## Ca2ScSbO6 (P21/c), (11-3) surface
DFT (r2SCAN) results
surface formation energy: 1.49 J/m^2

## TiNb2O6 (titanium niobium oxide) (P321), (10-10)-oriented surface
DFT (r2SCAN) results
surface formation energy: 1.10 J/m^2

## Ti2TcO6 (titanium technetium oxide) (Pnnm), (1 0 0)-oriented surface
DFT (r2SCAN) results
surface formation energy: 1.24 J/m^2

## perovskite ErScO3, (1 0 0)-oriented surface
DFT (r2SCAN) results
surface formation energy: 1.48 J/m^2

## La1 Sb3 Te1 Th2 (Cc), (1 0 0)-oriented surface
r2SCAN+rVV10 results
surface formation energy: 1.00 J/m^2

## Al1 Mn1 O1 Ru1 Zr3 (F-43m), (1 0 0)-oriented surface
DFT (r2SCAN) results
surface formation energy: 2.13 J/m^2

## Cr2Mn3H5 (chromium manganese hydride) (P-3m1), (0001)-oriented surface
DFT (r2SCAN) results
surface formation energy: 1.15 J/m^2

## Mg2CrO4 (magnesium chromium oxide) (Fd-3m), (2 1 1)-oriented surface
DFT (r2SCAN) results
surface formation energy: 1.58 J/m^2

## NbWO4 (I41md), (110) surface
DFT (r2SCAN) results
surface formation energy: 1.38 J/m^2

## BeSnP2 (beryllium tin phosphide) (I-42d), (1 1 2)-oriented surface
DFT (r2SCAN) results
remark: may be polar
surface formation energy: 1.01 J/m^2

## 1T-MoS2 (P-3m1), (10-12)-oriented surface
r2SCAN+rVV10 results
remark: perhaps lowered by a distortion
surface formation energy: 0.31 J/m^2

## Al1 B12 La4 Mn3 Si4 (C222), (1 3 0)-oriented surface
DFT (r2SCAN) results
surface formation energy: 1.42 J/m^2

## SrO2 (strontium oxide) (I4/m), (1 0 0)-oriented surface
DFT (r2SCAN) results
surface formation energy: 0.28 J/m^2

## FeNi2Ge3 (iron nickel germanide) (Pnma), (3 0 1)-oriented surface
DFT (r2SCAN) results
surface formation energy: 1.43 J/m^2

## Al2 Ge2 O7 (P-1), (-1 4 3)-oriented surface
DFT (r2SCAN) results
surface formation energy: 1.46 J/m^2

## Pd3RhSe4 (palladium rhodium selenide) (P2/m), (1 0 -1)-oriented surface
DFT (r2SCAN) results
surface formation energy: 0.57 J/m^2

## NaCdBi intermetallic (P6_3mc), (10-10)-oriented surface
r2SCAN+rVV10 results
surface formation energy: 0.54 J/m^2

## Mg2Mn2C3 (C2/m), (20-1) surface
DFT (r2SCAN) results
surface formation energy: 1.53 J/m^2

## CoSi (cobalt silicide) (P2_1/c), (1 0 2)-oriented surface, spin-unpolarized
DFT (r2SCAN) results
surface formation energy: 2.11 J/m^2

## Ni4AlAs3 (P-6m2), (10-13) surface, no spin
DFT (r2SCAN) results
surface formation energy: 1.03 J/m^2

## As2Te3 (Ia-3), (321) surface
r2SCAN+D4 results
surface formation energy: 0.34 J/m^2

## 4H-Ge, (11-24)-oriented surface
DFT (r2SCAN) results
surface formation energy: 1.13 J/m^2
experiment: Ge (Fd-3m): surface energy = 1.06 J/m² ({111} implied)

## Nb3C2 (niobium carbide) (Fddd), (1 0 3)-oriented surface
DFT (r2SCAN) results
surface formation energy: 2.18 J/m^2

## Ge1 N2 Ti4 (Cmcm), (1 3 1)-oriented surface
DFT (r2SCAN) results
surface formation energy: 1.90 J/m^2

## S3 Sb2 Se1 Tl2 (P-1), (2 1 0)-oriented surface
DFT (r2SCAN) results
surface formation energy: 0.12 J/m^2

## GdSc4Fe5 (P4/m), (211) surface
DFT (r2SCAN) results
surface formation energy: 1.20 J/m^2

## BiRu2O7 (bismuth ruthenium oxide) (I2_12_12_1), (0 1 0)-oriented surface
DFT (r2SCAN) results
remark: perhaps lowered by a distortion
surface formation energy: 0.39 J/m^2

## Ag1 Al1 Cu1 Fe1 Te4 (Pmm2), (0 1 3)-oriented surface
r2SCAN+rVV10 results
remark: may be polar
surface formation energy: 0.45 J/m^2

## SrHI (P4/nmm), (001) surface
DFT (r2SCAN) results
surface formation energy: 0.04 J/m^2

## SrBr2 (strontium bromide) (P4/n), (2 1 1)-oriented surface
DFT (r2SCAN) results
surface formation energy: 0.22 J/m^2

## Mo2Re2H3 (molybdenum rhenium hydride) (Pbam), (1 1 0)-oriented surface
DFT (r2SCAN) results
surface formation energy: 2.50 J/m^2

## Nd2CuAlO6 (neodymium copper aluminum oxide) (P2_1/c), (1 0 -1)-oriented surface
DFT (r2SCAN) results
surface formation energy: 1.55 J/m^2